Calculated properties

1. CoPt8 in #139: PBEsol+DMFT maximum dynamically screened moment of a d shell in the paramagnetic state 1.806 Bohr magnetons, maximum instantaneous local moment of a d shell 2.011 Bohr magnetons
2. Ru2Ir3Co2 in C2/m, (100) surface, 4.3 Å film: PBEsol+DMFT maximum dynamically screened moment of a d shell in the paramagnetic state 1.255 Bohr magnetons, maximum instantaneous local moment of a d shell 1.799 Bohr magnetons, quasiparticle mass enhancement factor m*/mb 2.292
3. ZrIrPdAl in F-43m: PBEsol+DMFT maximum dynamically screened moment of a d shell in the paramagnetic state 0.016 Bohr magnetons, maximum instantaneous local moment of a d shell 0.768 Bohr magnetons, quasiparticle mass enhancement factor m*/mb 1.010
4. NiRh2S4 in I41/amd, P substituting for S, 1 in 16: PBEsol+DMFT maximum dynamically screened moment of a d shell in the paramagnetic state 0.213 Bohr magnetons, maximum instantaneous local moment of a d shell 1.239 Bohr magnetons
5. Ti4SnN2O in #187: PBEsol+DMFT maximum dynamically screened moment of a d shell in the paramagnetic state 0.132 Bohr magnetons, maximum instantaneous local moment of a d shell 1.557 Bohr magnetons, quasiparticle mass enhancement factor m*/mb 1.214
6. (001) YFe4Sn6 surface in #121, slab thickness = 9.4 Å: PBEsol+DMFT maximum dynamically screened moment of a d shell in the paramagnetic state 1.834 Bohr magnetons, maximum instantaneous local moment of a d shell 2.360 Bohr magnetons
7. InFe2Co9N3 in #164: PBEsol+DMFT maximum dynamically screened moment of a d shell in the paramagnetic state 2.891 Bohr magnetons, maximum instantaneous local moment of a d shell 3.005 Bohr magnetons
8. Mn2CoAl in #216: PBEsol+DMFT maximum dynamically screened moment of a d shell in the paramagnetic state 3.160 Bohr magnetons, maximum instantaneous local moment of a d shell 3.415 Bohr magnetons
9. FeCo4 in P-6m2, Pd substituting for Co (site 1 of 5), 12.5% Pd: PBEsol+DMFT maximum dynamically screened moment of a d shell in the paramagnetic state 1.936 Bohr magnetons, maximum instantaneous local moment of a d shell 2.456 Bohr magnetons
10. Fe14ZnGe in #65, neutral point defect V_Fe (site 1 of 6), 32 atoms per supercell: PBEsol+DMFT maximum dynamically screened moment of a d shell in the paramagnetic state 2.183 Bohr magnetons, maximum instantaneous local moment of a d shell 2.543 Bohr magnetons
11. ZrMnPt2 in #139, point defect Ag_Pt, 1-in-16 replacement: PBEsol+DMFT maximum dynamically screened moment of a d shell in the paramagnetic state 3.639 Bohr magnetons, maximum instantaneous local moment of a d shell 3.768 Bohr magnetons
12. TaCo6Al in #187: PBEsol+DMFT maximum dynamically screened moment of a d shell in the paramagnetic state 0.394 Bohr magnetons, maximum instantaneous local moment of a d shell 1.476 Bohr magnetons
13. Na2TaVSe4 in P-6m2, Te substituting for Se (3-fold site), 1 in 16: PBEsol+DMFT (remark: doubtful: the result may owe much to the strain of another method's geometry) maximum dynamically screened moment of a d shell in the paramagnetic state 1.261 Bohr magnetons, maximum instantaneous local moment of a d shell 2.267 Bohr magnetons
14. potassium tetrafluoromanganate(III) (KMnF4) in #14, (010) surface, slab thickness = 11.5 Å: PBEsol+DMFT maximum dynamically screened moment of a d shell in the paramagnetic state 3.928 Bohr magnetons, maximum instantaneous local moment of a d shell 3.979 Bohr magnetons
15. TiMoCu in #129: PBEsol+DMFT maximum dynamically screened moment of a d shell in the paramagnetic state 0.095 Bohr magnetons, maximum instantaneous local moment of a d shell 1.747 Bohr magnetons, quasiparticle mass enhancement factor m*/mb 1.114
16. VWO5 in #1: PBEsol+DMFT maximum dynamically screened moment of a d shell in the paramagnetic state 0.931 Bohr magnetons, maximum instantaneous local moment of a d shell 1.614 Bohr magnetons
17. (100) ErMn2Ge2 surface in #139, slab thickness = 3.9 Å: PBEsol+DMFT maximum dynamically screened moment of a d shell in the paramagnetic state 3.086 Bohr magnetons, maximum instantaneous local moment of a d shell 3.337 Bohr magnetons
18. Rb2MgMnF6 in #123, point defect Ag_Mg, 1-in-4 replacement: PBEsol+DMFT (remark: not the ground state) maximum dynamically screened moment of a d shell in the paramagnetic state 4.891 Bohr magnetons, maximum instantaneous local moment of a d shell 4.901 Bohr magnetons
19. B2 CoFe in #221, point defect Cd_Fe, 1-in-16 replacement: PBEsol+DMFT maximum dynamically screened moment of a d shell in the paramagnetic state 2.463 Bohr magnetons, maximum instantaneous local moment of a d shell 2.706 Bohr magnetons
20. Fe5Sb4 in I4/m: PBEsol+DMFT maximum dynamically screened moment of a d shell in the paramagnetic state 1.494 Bohr magnetons, maximum instantaneous local moment of a d shell 2.225 Bohr magnetons
21. Ti3C in Immm, (100) surface, 9.1 Å film: PBEsol+DMFT maximum dynamically screened moment of a d shell in the paramagnetic state 0.290 Bohr magnetons, maximum instantaneous local moment of a d shell 1.682 Bohr magnetons, quasiparticle mass enhancement factor m*/mb 1.240
22. SrPd3Au2 in P6/mmm, neutral Sr vacancy, 36-atom cell: PBEsol+DMFT maximum dynamically screened moment of a d shell in the paramagnetic state 0.048 Bohr magnetons, maximum instantaneous local moment of a d shell 0.594 Bohr magnetons
23. (110) Rh2NiSn surface in #225, slab thickness = 6.5 Å: PBEsol+DMFT maximum dynamically screened moment of a d shell in the paramagnetic state 0.751 Bohr magnetons, maximum instantaneous local moment of a d shell 1.188 Bohr magnetons, quasiparticle mass enhancement factor m*/mb 1.946
24. Ba2NbN3 in C2/c, (001) surface, 6.6 Å film: PBEsol+DMFT maximum dynamically screened moment of a d shell in the paramagnetic state 0.000 Bohr magnetons, maximum instantaneous local moment of a d shell 1.579 Bohr magnetons
25. La3TiAlS7 in #173, point defect Cl_S (site 3 of 3), 1-in-14 replacement: PBEsol+DMFT maximum dynamically screened moment of a d shell in the paramagnetic state 1.794 Bohr magnetons, maximum instantaneous local moment of a d shell 2.145 Bohr magnetons
26. Zn2Cr3GaSe8 in #166, neutral point defect V_Se (next to 3 Cr and 1 Zn), 28 atoms per supercell: PBEsol+DMFT (remark: not the ground state) maximum dynamically screened moment of a d shell in the paramagnetic state 3.758 Bohr magnetons, maximum instantaneous local moment of a d shell 3.901 Bohr magnetons
27. KMnCl3 in P21/m, (010) surface, 7.8 Å film: PBEsol+DMFT (remark: not the ground state) maximum dynamically screened moment of a d shell in the paramagnetic state 4.873 Bohr magnetons, maximum instantaneous local moment of a d shell 4.885 Bohr magnetons
28. niobium dicarbide (NbC2) in #194: PBEsol+DMFT maximum dynamically screened moment of a d shell in the paramagnetic state 0.066 Bohr magnetons, maximum instantaneous local moment of a d shell 1.692 Bohr magnetons, quasiparticle mass enhancement factor m*/mb 1.089
29. FeCo2Ga in Fm-3m, Nb substituting for Fe, 1 in 8: PBEsol+DMFT maximum dynamically screened moment of a d shell in the paramagnetic state 2.585 Bohr magnetons, maximum instantaneous local moment of a d shell 2.789 Bohr magnetons
30. (110) Nb4CrN5 surface in #87, slab thickness = 9.7 Å: PBEsol+DMFT maximum dynamically screened moment of a d shell in the paramagnetic state 2.433 Bohr magnetons, maximum instantaneous local moment of a d shell 2.848 Bohr magnetons
31. HfRhNi2 in P4/mmm: PBEsol+DMFT maximum dynamically screened moment of a d shell in the paramagnetic state 0.151 Bohr magnetons, maximum instantaneous local moment of a d shell 1.189 Bohr magnetons
32. YNiGa2 in #63: PBEsol+DMFT maximum dynamically screened moment of a d shell in the paramagnetic state 0.000 Bohr magnetons, maximum instantaneous local moment of a d shell 1.008 Bohr magnetons, quasiparticle mass enhancement factor m*/mb 1.074